crystal; space group; functional; remark; result; expt.
InAs2Se6; C2/c; r2SCAN+rVV10; metallic, and in good metals electrons carry most of the heat; "B/G ratio 1.85; longitudinal elastic wave velocity (vl) 2.44 km s⁻¹; transverse sound velocity 1.37 km s⁻¹; vm 1.52 km s⁻¹; Debye temp. 145 K; κL,min 0.29 W m⁻¹ K⁻¹"; -
Cs2AgAuCl6; Fm-3m; r2SCAN+rVV10; -; crystallographic density Dx 4.88 g cm⁻³; -
C26H10F8; P-1; r2SCAN+rVV10; -; "hole mass 7° off the c-axis 4.7 m_e; hole effective mass at 6° from the normal to the ac plane 19 m_e"; -
C13H14N6O3; P-1, #2; r2SCAN+rVV10; -; "electron effective mass at 12° from the b axis 14 m_e; electron effective mass at 20° from [101] 46 m_e"; -
CaRh6Ge3Si; P-6m2; r2SCAN; -; "Ca 3d partial density of states at the Fermi level per eV per Ca atom 0.16; Rh 4d partial density of states at the Fermi level per eV per Rh atom 0.54; Ge 4s partial density of states at the Fermi level per eV per Ge atom 0.042; Ge 4p partial density of states at the Fermi level per eV per Ge atom 0.15; Si 3p partial density of states at the Fermi level per eV per Si atom 0.11"; -
MnFeCuGe2; Pmma, #51; r2SCAN; -; heat of formation -0.02 eV atom⁻¹; -
Cs6AgCl5; C2/m, #12; r2SCAN+rVV10; -; "Ag-site Vzz -0.126 ×10²¹ V/m²; (Vxx − Vyy)/Vzz at the Ag site 0.05"; -
AgSbF6; Ia-3, #206; r2SCAN + spin-orbit coupling; -; "SOC-induced valence-band spin splitting 0.00 meV; α (VB spin splitting) 0.00 eV Å; conduction band spin-splitting energy 0.00 meV; conduction-band spin-splitting constant α 0.00 eV Å"; -
C8H12O8Si; P-421c; r2SCAN+rVV10; -; bulk elastic modulus 12 GPa; -
SrAgTaS4; P2_1/m, #11; r2SCAN+rVV10; -; "electron density-of-states effective mass 3.0 m_e; Nc at room temperature 1.3e+20 cm⁻³; splitting between the lowest and second-lowest conduction bands 0.14 eV; hole effective mass 1.8 m_e; DOS effective mass m*_DOS (holes) 2.3 m_e; hole effective density of states (Nv) at room temperature 8.8e+19 cm⁻³"; -
Li2VCl4; Cmmm, #65; r2SCAN+U; -; "C44 18.7 GPa; C55 13.3 GPa; C66 17.4 GPa"; -
La8IrIn2; C2/m, #12; r2SCAN; -; "shear modulus 14.5 GPa; Young's modulus E 39.1 GPa; transverse contraction ratio 0.35; crystallographic density Dx 7.28 g cm⁻³; bulk modulus −V(∂P/∂V) 42.5 GPa; universal anisotropy index (5G_V/GR + KV/KR − 6) 1.4"; -
Hf5NiSb3; P6_3/mcm, #193; r2SCAN; -; "ε′(633 nm) 3.9; imaginary permittivity ε″ at 633 nm 21"; -
K2AgSrCl5; Cmc2_1, #36; r2SCAN+rVV10; -; "Ag-site Vzz 9.65 ×10²¹ V/m²; (Vxx − Vyy)/Vzz at the Ag site 0.50; Sr-site Vzz 2.05 ×10²¹ V/m²; (Vxx − Vyy)/Vzz at the Sr site 0.30; absolute value of the nuclear quadrupole coupling constant of strontium 15.1 MHz; highest NQR transition frequency for Sr 2.50 MHz"; -
CoBO3; P-1; r2SCAN+U; -; mean combined spin moment of each Co atom and the polarization it induces 4 Bohr magnetons; -
Ca3Al2Si3O12; Ia-3d; r2SCAN; -; "C11 325 GPa; C12 93.6 GPa; C44 104 GPa"; C11 = 318.9 GPa (grossular garnet, single crystal, 300 K), C12 = 91.2 GPa (grossular, garnet, single crystal, 298 K, 99 mol% grossular), C44 = 102.9 GPa (grossular garnet, single crystal, 300 K)
K3Cd2SbO6; C2/m, #12; r2SCAN; -; electron effective mass m* 0.35 m_e; -
Pt5Al2Si; Pbam; r2SCAN; -; heat of formation -0.82 eV atom⁻¹; -
CoPd2Te4; C2/m, #12; r2SCAN; -; maximum local spin magnetic moment μ_spin within a sphere 1.58 Bohr magnetons; -
Pd3Ag4Au4; Amm2, #38; r2SCAN; -; "perceptual lightness L* 79; redness (a*) 1; color parameter b* 4; chroma (C*ab) 4"; -
BP4S3Br3; P2_1/m, #11; r2SCAN+rVV10; -; "C11 20.1 GPa; C12 5.4 GPa; C13 7.0 GPa; C22 23.2 GPa; C23 6.4 GPa; C33 37.5 GPa"; -
Sc5NbN6; C2/m; r2SCAN; -; "average Sc Bader charge 1.82 e; average Nb Bader charge 2.14 e; average N Bader charge -1.87 e"; -
TiNbMoAl; F-43m, #216; r2SCAN; -; "interband ε2 at 0.5 eV 78; interband ε2 at 0.75 eV 51; interband ε2 at 1 eV 59; interband ε2 at 1.25 eV 55; interband ε2 at 1.5 eV 34; interband ε2 at 2 eV 22"; -
Cd3In; Pm-3m, #221; r2SCAN; -; "interband ε2 at 0.5 eV 147; interband ε2 at 0.75 eV 66; interband ε2 at 1 eV 35; interband ε2 at 1.25 eV 26; interband ε2 at 1.5 eV 24; interband ε2 at 2 eV 10"; -